MACE-MPA-0 (machine-learned potential) run on YSc2Se3 (yttrium scandium selenide) [P-3m1, trigonal] (remark: without LO-TO splitting) finished: highest zone-center phonon frequency = 184 cm⁻¹
PBEsol run on SnSi2O6 [C2], on the lattice of Si2GeO6 (remark: without LO-TO splitting) finished: highest zone-center phonon frequency = 1050 cm⁻¹